First-principles data

When Al<sub>5</sub>N<sub>3</sub>PBi (R3m) is calculated with DFT-PBEsol, the formation energy is -0.74 eV per atom.